Computed values

[r2SCAN+rVV10] Ir(111) bonded to β-gallia-structured Ga2O3(010): equilibrium interfacial distance d0 = 2.04 angstrom
[r2SCAN+rVV10] Al(111) bonded to MgO(110): equilibrium interfacial distance d0 = 2.25 angstrom
[r2SCAN+rVV10] Ni(001) on LiNbO3(11−20) (lithium niobate structure): equilibrium interfacial distance d0 = 1.56 angstrom
[r2SCAN+rVV10] Re(0001) bonded to Nb2O5(100): equilibrium interfacial distance d0 = 1.46 angstrom
[r2SCAN+rVV10] Mo(110) bonded to TiO2-terminated BaTiO3(001): equilibrium interfacial distance d0 = 1.84 angstrom
[r2SCAN+rVV10] Mg(0001) bonded to MgF2(110): equilibrium interfacial distance d0 = 2.02 angstrom
[r2SCAN+rVV10] Ni(001) bonded to LaAlO3(10−10): equilibrium interfacial distance d0 = 1.49 angstrom
[r2SCAN+rVV10] Rh(001) bonded to corundum-structured In2O3(01−12): equilibrium interfacial distance d0 = 1.77 angstrom
[r2SCAN+rVV10] Mo(110) bonded to Hf-terminated SrHfO3(101): equilibrium interfacial distance d0 = 1.82 angstrom
[r2SCAN+rVV10] Rh(001) on KBr(110) (rock salt structure): equilibrium interfacial distance d0 = 2.50 angstrom
[r2SCAN+rVV10] Hf(0001) bonded to MgO(001): equilibrium interfacial distance d0 = 2.57 angstrom
[r2SCAN+rVV10] W(110) bonded to tetragonal zirconia-structured ZrO2(001): equilibrium interfacial distance d0 = 1.57 angstrom